DFT results

| Compound | Symmetry | Method | Result |
|---|---|---|---|
| MnSb4O6Cl2 | P2_12_12_1 | r²SCAN+U | electron DOS effective mass 1.5 m_e; Nc at room temperature 4.6e+19 cm⁻³; energy offset of the next same-spin conduction band 0.00 eV; separation between the spin-up and spin-down conduction band minima 0.01 eV; effective hole mass 19 m_e; hole density-of-states effective mass 5.6 m_e |
| C22H16Cl2N6O4 | P-1 | r²SCAN+rVV10 | formation enthalpy -0.10 eV per atom |
| LiAc2IrO6 | P2_1/c | DFT-r2SCAN | modulus of the Ir atomic spin moment with SO coupling 0.75 μB; total ms (with SOC) 1.81 μB per formula unit |
| C8H12O2 | P21 | r²SCAN+rVV10 | electron DOS effective mass 12 m_e; Nc at room temperature 9.9e+20 cm⁻³; energy distance from the lowest conduction band to the next 0.00 eV; effective hole mass 5.2 m_e; hole density-of-states effective mass 16 m_e; effective DOS Nv (T = 300 K) 1.7e+21 cm⁻³ |